AbA/CaC/AbA-stacked 3-layer WSe2 (stacking order: bottom → top, anions: uppercase, doping: symmetric dual gate, carrier temperature: 300 K, geometry: fixed, step: top vacuum − bottom vacuum, each extrapolated to midway between the outermost atoms) was studied in rev-vdW-DF2 with spin-orbit coupling (remark: the same calculation in r2SCAN+rVV10 missed its lab check), where its step in electrostatic potential with 3×10¹³ free holes per cm² equals 0.0 mV, its step in electrostatic potential with 1×10¹³ free holes per cm² equals 0.0 mV, its step in electrostatic potential with 0.3×10¹³ free holes per cm² equals 0.0 mV, its built-in potential step without free carriers equals 0.0 mV, its electrostatic potential step at ne = 0.3×10¹³ cm⁻² equals 0.0 mV and its electrostatic potential step at ne = 1×10¹³ cm⁻² equals 0.0 mV.
Within rev-vdW-DF2, a 3-layer H-MoTe2 slab in the AbA/CaC/AbA configuration (stacking order: bottom → top, anions: uppercase, doping: symmetric dual gate, carrier temperature: 300 K, geometry: fixed, step: top vacuum − bottom vacuum, each extrapolated to midway between the outermost atoms) (remark: the same calculation in r2SCAN+rVV10 missed its lab check) is found to have a step in electrostatic potential with 3×10¹³ free holes per cm² of 0.0 mV, a step in electrostatic potential with 1×10¹³ free holes per cm² of 0.0 mV, a step in electrostatic potential with 0.3×10¹³ free holes per cm² of 0.0 mV, a built-in potential step without free carriers of 0.0 mV, an electrostatic potential step at ne = 0.3×10¹³ cm⁻² of 0.0 mV and an electrostatic potential step at ne = 1×10¹³ cm⁻² of 0.0 mV.
a parallel bilayer of BN in Ab Bc stacking (sites lettered from the bottom, anions in capitals, doped by two symmetric gates, carriers at 300 K, atoms held fixed, steps are vacuum above minus below, each extrapolated to the plane midway between the outermost atoms) was studied in LDA (remark: the same calculation in r2SCAN+rVV10 missed its lab check), where its step in electrostatic potential with 3×10¹³ free holes per cm² equals 33.7 mV, its step in electrostatic potential with 1×10¹³ free holes per cm² equals 85.0 mV, its step in electrostatic potential with 0.3×10¹³ free holes per cm² equals 127.4 mV and its built-in potential step without free carriers equals 151.2 mV.
Within r2SCAN+rVV10, a 4-layer stack of InSe in AbbA BccB CaaC AbbA stacking (sites lettered from the bottom, anions in capitals, doped by two symmetric gates, carriers at 300 K, atoms held fixed, steps are vacuum above minus below, each extrapolated to the plane midway between the outermost atoms) (remark: this method missed its lab check) is found to have a step in electrostatic potential with 3×10¹³ free holes per cm² of -6.7 mV, a step in electrostatic potential with 1×10¹³ free holes per cm² of -4.3 mV, a step in electrostatic potential with 0.3×10¹³ free holes per cm² of -2.9 mV, a built-in potential step without free carriers of -2.1 mV, an electrostatic potential step at ne = 0.3×10¹³ cm⁻² of -5.2 mV and an electrostatic potential step at ne = 1×10¹³ cm⁻² of -10.4 mV.
parallel-stacked bilayer GaSe in the AbbA BccB configuration (stacking order: bottom → top, anions: uppercase, doping: symmetric dual gate, carrier temperature: 300 K, geometry: fixed, step: top vacuum − bottom vacuum, each extrapolated to midway between the outermost atoms) was studied in rev-vdW-DF2 (remark: the same calculation in r2SCAN+rVV10 missed its lab check), where its step in electrostatic potential with 3×10¹³ free holes per cm² equals -17.1 mV, its step in electrostatic potential with 1×10¹³ free holes per cm² equals -21.7 mV, its step in electrostatic potential with 0.3×10¹³ free holes per cm² equals -23.8 mV, its built-in potential step without free carriers equals -24.9 mV, its electrostatic potential step at ne = 0.3×10¹³ cm⁻² equals -24.7 mV and its electrostatic potential step at ne = 1×10¹³ cm⁻² equals -23.9 mV.